Compound & Space group & Case & Method & Mean electron effective mass [m_e] \\
\hline
Sn2GeSiO8 & P2/m, no. 10 & +2.25% biaxial strain in the (001) plane, other dimensions held & r²SCAN+D3(BJ) & 0.21 \\
CdZnSSe & P3m1, no. 156 & +3% biaxial strain in the (11-20) plane & PBE & 0.08 \\